Calculated properties

Compound & Functional & Cell volume per atom [Å^3/atom] \\
\hline
shandite-type Pd3Tl2S2 & r²SCAN & 20 \\